Calculated properties

With r²SCAN, we obtain for the Cu$_2$Au (131) surface [Cmcm] an adsorption energy of whole H2O in r2SCAN of -0.37 eV.
Calculations on KIn4 [I4/mmm] (face: (0 0 1)) with r2SCAN+rVV10, with faces that a learned potential relaxed and DFT didn't yield a formation energy of a 5 nm particle, from slabs that a learned potential relaxed and DFT didn't of -0.101 eV per atom.
With r²SCAN, we obtain for the (211) surface of Ti3Pd [Pm-3n] (remark: on (211), with the saddle 0.96 eV below the gas) a barrier to splitting gaseous H2S in r2SCAN of 0.00 eV.
With r²SCAN, we obtain for the (10-10) surface of Sc2BiSe [P-6m2] (remark: on the Bi side of (10−10), with the saddle 0.57 eV below the gas) a barrier to splitting gaseous NH3 in r2SCAN of 0.00 eV.
Calculations on Fe$_8$Al$_3$ [C2/m] with r²SCAN yield a formation energy of -0.17 eV per atom.
Calculations on CeTc$_4$P$_2$ [Cmmm] with r²SCAN yield a volume of 15.9 Å³ per atom.
Calculations on Mg6SiO8 [Fm-3m] with HSE yield a formation energy of -2.82 eV per atom.
Calculations on PmMn$_2$O$_6$ [P$\bar{3}$1m] with r²SCAN yield a formation energy of -2.38 eV per atom.
With r²SCAN, we obtain for K$_7$Au$_3$O$_2$ [I4/mmm] a density of 4.08 g/cm³, an energy above competing phases of 20 meV/atom and a cohesive energy of 2.56 eV/atom.
With r2SCAN+rVV10, we obtain for H$_5$BNCl [Cmc2$_1$] a density of 1.39 g/cm³, an energy above competing phases of 25 meV/atom and a cohesive energy of 3.56 eV/atom.
With vdW-DF3-opt2, we obtain for Zr$_5$As$_2$Te$_4$ [R$\bar{3}$m] a formation energy of -1.03 eV per atom.
Calculations on interstitial Be in MnNi4 [I4/m] with r²SCAN yield a binding energy of one added Be atom of -1.53 eV, a volume that one added Be atom takes up of 10.7 Å³ and a change of the cell's net moment with one Be atom added of -1.06 μB.
With r²SCAN, we obtain for Cu$_3$In$_3$O$_8$ [P2$_1$/c] a density of 6.50 g/cm³, an energy above competing phases of 32 meV/atom and a cohesive energy of 4.26 eV/atom.
Calculations on AlZr$_3$N$_4$ [Pm$\bar{3}$m] with r2SCAN+rVV10 yield a density of 6.45 g/cm³, an energy above competing phases of 310 meV/atom, a cohesive energy of 6.74 eV/atom and a states at Fermi level of 0.29 per eV per atom.
Calculations on the MgHg$_2$CdS$_4$ (001) surface [I$\bar{4}$2m] with r2SCAN+rVV10 yield a semilocal electron affinity of 4.93 eV and a semilocal ionisation energy of 6.04 eV.
With r²SCAN, we obtain for the W$_2$Si (101) surface [I4/mcm] a surface energy of 2.63 J/m².
With r²SCAN, we obtain for the Gd$_2$Ni$_2$Zn (010) surface [Immm] a surface energy of 1.34 J/m².
With r²SCAN, we obtain for Hf$_2$Cu$_2$Ga$_3$ [I4/mmm] a density of 10.32 g/cm³, an energy above competing phases of 266 meV/atom, a cohesive energy of 4.31 eV/atom and a states at Fermi level of 0.47 per eV per atom.
With r2SCAN, with the LDA for the positron, we obtain for pyrochlore Tl$_2$Mn$_2$O$_7$ a positron lifetime in the perfect crystal of 135.7 ps.
Calculations on the Sc$_5$Ni$_2$Bi (105) surface [I4/mcm] with r²SCAN yield a surface energy of 1.09 J/m².
Calculations on hexagonal InGaO3 [P63/mmc] with HSE yield a theoretical band gap of 3.28 eV. Experiment gives InGaO3 (β-Ga2O3 type, C2/m) a band gap of 3.3 eV (approximate).
Calculations on MgBeSn2P4 [I-4] with r2SCAN+rVV10 yield a volume of 22.1 Å³ per atom.
With r²SCAN, we obtain for NbGe$_{32}$Si$_{31}$ [P$\bar{4}$3m] (remark: the magnetic order is undecided) a magnetic moment of 0.02 μB per atom.
With r²SCAN, we obtain for TaPd$_{12}$In$_3$ [I4/mmm] a formation energy of -0.48 eV per atom.